DFT results

r2SCAN meta-GGA run on (0001)-oriented Pt2NiCu9 surface in P-3m1, film thickness 6.3 Å finished: density of states within about 0.2 eV of the Fermi level = 0.479 states/eV per atom
r2SCAN+D3(BJ) run on InGaPAs in R3m, neutral As vacancy (site 2 of 4), 48-atom cell, from the pure elements (remark: doubtful: it includes the strain energy of another functional's geometry) finished: formation energy = 2.54 eV
r2SCAN meta-GGA run on Y5AgCu2 in I4/mcm, neutral Cu vacancy, 32-site supercell finished: mean outward shift of the defect site's first shell of neighbours = 0.013 Å, largest shift of a host atom = 0.223 Å
DFT (PBEsol) run on Na3HoCl6 in P21/c, (001) surface, 10.1 Å film (remark: doubtful: the cells may be in different spin or electronic states, so their differences needn't come from the stated change) finished: largest spin moment on one atom = 3.845 μB
DFT (PBEsol) run on Y3Se2 in R-3c, (10-10) surface, 7.9 Å film finished: surface energy = 0.99 J/m2
PBEsol+DMFT run on Mn2Ag2AlS6 in C2/m, (010) surface, 10.1 Å film finished: largest lasting moment of a d shell in the paramagnet = 3.550 μB, largest instantaneous moment of a d shell = 3.724 μB
BEEF-vdW run on (100)-oriented CeRh2B2C surface in I4/mmm, film thickness 7.6 Å finished: work function = 4.33 eV
r2SCAN meta-GGA run on (110)-oriented PdAsO4 surface in I41md, film thickness 4.6 Å finished: work function = 7.36 eV
DFT-LDA run on Cd2Zn3S3Se2 in R3m, (11-20) surface, 8.0 Å film finished: ionization potential = 5.94 eV
SCAN+rVV10 run on (10-11)-oriented Rh3In4 surface in R-3m, film thickness 11.5 Å finished: work function = 4.31 eV
HSE06 hybrid DFT run on CsK3Au2Sb2 in Pm, neutral K interstitial, 32-atom cell, from the pure elements (remark: doubtful: it includes the strain energy of another functional's geometry) finished: formation energy = 1.55 eV
r2SCAN meta-GGA run on InSbTe2 in R3m, Bi dopant on a Te site (site 1 of 2), 1 in every 14 substituted (remark: doubtful) finished: substitution energy = 0.61 eV
DFT (PBEsol) run on Ta3Mo in Pmma, neutral Ta vacancy (site 1 of 3), 32-site supercell finished: density of states within about 0.4 eV of the Fermi level = 1.050 states/eV per atom
HSE06 hybrid DFT run on ordered In0.6Ga0.4As0.6Sb0.4 in Imm2 finished: computed smallest direct gap = 0.200 eV
r2SCAN meta-GGA run on perovskite LaLuO3, Sr dopant on a La site, 1 in every 8 substituted finished: lattice constant a = 5.998 Å, lattice constant b = 8.359 Å, lattice constant c = 5.826 Å, mean distance from the doped site to its 8 nearest neighbours = 2.752 Å, change in volume per atom = -0.188 %
DFT-LDA run on Ti3AlC in Pm-3m, Br dopant on a C site, 25% Br-doped finished: density of states within about 0.4 eV of the Fermi level = 0.840 states/eV per atom
DFT (PBEsol) run on (11-20)-oriented SrNiGe2 surface in R-3m, film thickness 6.0 Å finished: surface energy = 0.97 J/m2
r2SCAN meta-GGA run on Ni6Ag2SnPb11 in Pm finished: computed band gap = 0.00 eV
r2SCAN meta-GGA run on (100)-oriented Ru3Co3Ni2Al4 surface in P2/m, film thickness 12.1 Å (remark: doubtful) finished: work function = 4.79 eV
DFT-LDA run on (001)-oriented Cu2Ge surface in P4/nmm, film thickness 11.9 Å (remark: doubtful: it includes the strain energy of another functional's geometry) finished: surface energy = 1.12 J/m2
DFT-LDA run on (10-11)-oriented SrMg2As2 surface in P-3m1, film thickness 6.8 Å finished: ionization potential = 3.90 eV
PET-MAD-S 1.6 (machine-learned potential) run on Nb4SbSe8 in F-43m, (001) surface, 15.8 Å film finished: surface energy = 0.21 J/m2
DFT-LDA run on GaAlBN3 in Cmc21, neutral native N interstitial, supercell size: 24 atoms, reference: pure elements (remark: doubtful: it includes the strain energy of another functional's geometry) finished: formation energy = 1.92 eV
N12 run on (100)-oriented AgCuAl2Te4 surface in I-42m, film thickness 12.1 Å finished: ionization potential = 4.81 eV